First-principles data

Crystal; Case; Functional; Remark; Result
isolated slab with 3 metal-atom layers built from bulk non-polar Pbcn Hf0.5Zr0.5O2 in the (101) orientation; indexed on a 4.9 × 5.7 × 5.2 Å cell, Hf and Zr in alternate planes, bare; PBEsol on r2SCAN+rVV10 geometries; "not checked against measurements; the film left that phase as it relaxed, and what it became depends on the search"; "excess energy per surface area (mean of both faces, relative to the crystal) 1.196 J/m²; energy relative to the bulk monoclinic (P21/c) phase 1163.8 meV per cation; magnitude of the difference between its faces' vacuum levels 0.06 eV"
slab model of the orthorhombic Pca21 HfO2 (001) surface (free-standing, 6 cation layers); polar axis c, with 3 H2O taken up on each face per 26 Å² cell, faces named by its polarization as cut; r2SCAN+rVV10; "not checked against measurements; the film left that phase as it relaxed, and what it became depends on the search"; "excess energy per surface area (mean of both faces, relative to the crystal and free H2O at 0 K) -0.405 J/m²; energy relative to the bulk monoclinic (P21/c) phase and free H2O at 0 K -65.5 meV per cation"
slab model of the orthorhombic Pca21 ZrO2 (101) surface (free-standing, 8 cation layers); polar axis c, bare; LDA on r2SCAN+rVV10 geometries; "not checked against measurements; includes the effect of the field from its faces' net charge; it may have no barrier to the lower form; only metastable"; "excess energy per surface area (mean of both faces, relative to the crystal) 2.023 J/m²; energy relative to the bulk monoclinic (P21/c) phase 625.3 meV per cation"